{"formula": "RuH₂(PF₃)₄ adsorbed on Ru(0001) already carrying 7.5 O adatoms per square nanometre", "case": "cell cross-section 1.59 nm^2", "xc": "rev-vdW-DF2", "remark": "an adsorbed state may be short-lived; it may split as it lands", "longest Ru-H bond length within the adsorbate [Å]": 1.87}